Q: What does r2SCAN+SOC give for InAu$_{2}$SnBi (space group C2/m, No. 12) (remark: doubtful: it includes the strain energy of another functional's geometry)?
A: The formation energy from the elements is -0.10 eV/atom.

Q: What does revM06 give for BaMg$_{2}$As$_{2}$O$_{8}$ (space group R-3, No. 148)?
A: The computed energy band gap is 7.84 eV.

Task: estimate the revTPSS result for Zr$_{4}$RuSi$_{4}$ (space group C2/m, No. 12).
Answer: computed energy band gap 0.00 eV

Q: What does HSE06 give for SrPbSn2O6 (space group I-42m) (+3% biaxial strain in the (100) plane)?
A: The onset of the high-absorption region (α ≥ 10/μm) is 4.592 eV, the R at 589 nm is 12.76 %, the n(589 nm) is 2.112, the k at 589 nm is 0.000, the n(193 nm) is 2.332 and the k at 193 nm is 0.977.